Computed values

With derived from r2SCAN and from AFQMC on cohesion (with the RPA's size correction), we obtain for monoclinic aluminium niobate an atomization energy per unit volume calculated with AFQMC of 0.567 eV/Å³.
With derived from r2SCAN and from AFQMC on cohesion (with the RPA's size correction), we obtain for MgBe2N2 (P-3m1) an atomization energy per unit volume calculated with AFQMC of 0.647 eV/Å³.
With derived from r2SCAN and from AFQMC on cohesion (with the RPA's size correction), we obtain for rocksalt calcia an atomization energy per unit volume calculated with AFQMC of 0.401 eV/Å³.
With derived from r2SCAN and from AFQMC on cohesion (with the RPA's size correction), we obtain for MgTiN2 (R-3m) an atomization energy per unit volume calculated with AFQMC of 0.563 eV/Å³.
Calculations on ordered Al2CSe0.5S0.5 (I-4) with derived from r2SCAN and from AFQMC on cohesion (with the RPA's size correction) yield an atomization energy per unit volume calculated with AFQMC of 0.319 eV/Å³.
Calculations on Ca2Mg(BO3)2 (C2/m) with derived from r2SCAN and from AFQMC on cohesion (with the RPA's size correction) yield an atomization energy per unit volume calculated with AFQMC of 0.597 eV/Å³.
With derived from r2SCAN and from AFQMC on cohesion (with the RPA's size correction), we obtain for chalcopyrite magnesium germanium diarsenide an atomization energy per unit volume calculated with AFQMC of 0.131 eV/Å³.
Calculations on AlSiO3 (P-31m) with derived from r2SCAN and from AFQMC on cohesion (with the RPA's size correction) yield an atomization energy per unit volume calculated with AFQMC of 0.587 eV/Å³.